We ran HSE06@PBE on the (11-20) face of SnSi5 (P3m1) (4.0 Å film, hydrogen-capped) and found that its electron affinity is 2.76 eV.